amorphous InGaZnO4, In atom (neighbours O at 2.01, 2.11, 2.16 and 2.30 Å; H at 1.75 Å; nearest metal Ga at 3.01 Å; 1.75 Å from the defect) at an O vacancy holding one H (charge -1; as H on metal; the missing O was bonded to 3 In and 1 Zn; nearest metals Zn at 1.6 Å, In at 2.0 Å, In at 2.3 Å, In at 2.5 Å and Ga at 3.6 Å); LAK on r2SCAN geometries (remark: such values missed their lab check, which had only other elements; a learned potential made the glass; metals trap two of the electrons, and in HSE06 such forms are almost never as stable as charge +1); quadrupole coupling C_Q of ¹¹⁵In -278 MHz; field-gradient asymmetry η 0.41